CaMgS₂ (#166)
functional: PET-MAD-S 1.6 (machine-learned potential)
κl,avg (300 K): 10.14 W/mK
κL perpendicular to c at room temperature: 9.439 W/mK
c-axis κ_lat at room temperature: 11.53 W/mK
mean κ_lat of the monoisotopic crystal at room temperature: 10.57 W/mK

Cs₂ZnCl₄ (#139)
functional: HSE06
remark: doubtful
orientationally averaged effective hole mass (harmonic average): 7.167 m_e

AlGa₃Sb₂Bi₂ (#42)
functional: PBEsol
density of states N(E) averaged over approximately EF ± 0.4 eV: 0.067 states/eV per atom
Voigt–Reuss–Hill shear modulus: 25.67 GPa
Hill-averaged Young's modulus: 65.09 GPa
largest normal-mode wavenumber at the simulation cell's Brillouin-zone center: 291.2 cm-1
mixing energy relative to Ga₂SbBi and Al₂SbBi in the P-4m2 structure: 3.530 meV/atom
Poisson's ratio νH in the Hill approximation: 0.268

CoB (#63), sheared by +2.25% between the [010] and [100] axes
functional: SCAN+rVV10
density of states N(E) averaged over approximately EF ± 0.2 eV: 0.312 states/eV per atom
mean magnitude of the group velocity on the Fermi surface: 3.353 10⁵ m/s
strain energy: 1.830 meV/atom
shearing stress (τ): 3.762 GPa

ZrPt2O6 (P-31m)
functional: PBEsol
Voigt–Reuss–Hill shear modulus: 88.47 GPa
Hill-averaged Young's modulus: 234.0 GPa
C11: 385.5 GPa
C12: 202.7 GPa
C13: 182.5 GPa

InP, sheared by +5.4% between the [001] and [110] axes
functional: r²SCAN
minimum optical phonon frequency ω_min at the Γ point (imaginary modes negative): 289.8 cm-1

Sr₂PbO₄ (#11)
functional: r²SCAN
remark: doubtful
orientationally averaged effective hole mass (harmonic average): 3.143 m_e

MgGa₃O (#221)
functional: LDA
volume: 16.7 Å3/atom

TiW3 (Cmcm)
functional: r²SCAN
density of states N(E) averaged over approximately EF ± 0.2 eV: 0.823 states/eV per atom

ordered Sn₀.₉Si₀.₁ (#160), (0001) plane strained biaxially by +1%
functional: r²SCAN
density of states N(E) averaged over approximately EF ± 0.2 eV: 0.045 states/eV per atom
strain energy: 2.116 meV/atom
avg. in-plane stress (+ = tension): 0.984 GPa

CaMg₂Pt₂ (#139)
functional: PBEsol
product of resistivity and electron mean free path in the ab plane: 21.88 10⁻¹⁶ Ω m²
product of resistivity and electron mean free path along the c direction: 8.661 10⁻¹⁶ Ω m²
Poisson's ratio νH in the Hill approximation: 0.353
longitudinal sound velocity vl (polycrystalline): 3.818 km/s
shear sound speed (polycrystalline): 1.819 km/s
Debye temperature from elastic constants: 223.7 K

Zn3Al2Te6 (R3)
functional: HISS
calculated energy gap: 2.82 eV

Rb₂OsO₂F₄ (#12)
functional: r²SCAN
average nearest-neighbor distance around Rb (CN = 12): 3.025 Å

Mg₃HfZr₂N₆ (#12)
functional: r²SCAN
static k value: 47.2

CrB-type HfAl
functional: PET-OMat-S (machine-learned potential)
volume: 19.0 Å3/atom

LiRhS2 (P-3m1)
functional: PET-OMat-S (machine-learned potential)
C44: 31.74 GPa
Poisson's ratio νH in the Hill approximation: 0.271
longitudinal sound velocity vl (polycrystalline): 5.305 km/s
shear sound speed (polycrystalline): 2.973 km/s
Debye temperature from elastic constants: 392.0 K